Computed values

Task: estimate the DFT-PBE result for TiSi5C6 [P3m1].
Answer: lowest zone-centre optic mode frequency (negative when imaginary) 82.04 cm-1, ε∞ (isotropic average) 8.998 and directionally averaged long-wavelength refractive index 3.000

Q: What does WC give for a two-dimensional crystal of CdSiSeTe2 (-0.5% uniaxial strain in its plane, at right angles to a shortest lattice vector) (remark: doubtful)?
A: The DOS near EF (about ±0.2 eV) is 0.371 states/eV per atom.

Task: estimate the PET-MAD-S 1.6 (machine-learned potential) result for W4Mo [Fmmm] (-1.5% biaxial strain in the (100) plane).
Answer: volume per atom 15.6 Å^3/atom

Task: estimate the DFT-PBEsol result for BaSrMnWO6 [F-43m] (at 16 GPa).
Answer: net spin moment 0.10 μB per atom

Task: estimate the HSE06@PBE result for α-magnesium sulfate (-1.5% biaxial strain in the (001) plane).
Answer: theoretical band gap 8.03 eV

Task: estimate the DFT-PBE result for MgZn6O7 [Imm2] (+3% biaxial strain in the (001) plane).
Answer: longest Mg bond length in the first coordination shell 2.000 angstrom and out-of-plane strain ε⊥ for the (001) orientation -4.655 %

Task: estimate the DFT (LDA) result for Ba2TiSnO6 [Fm-3m] (remark: without LO-TO splitting).
Answer: maximum zone-center phonon frequency (no LO-TO splitting) 765 cm-1

Task: estimate the DFT (LDA) result for Na3ClI2 [P-3m1].
Answer: hole eff. mass (directional harmonic avg.) 0.800 m₀, GH 12.80 GPa, E_VRH 32.87 GPa, C11 41.70 GPa and C12 15.96 GPa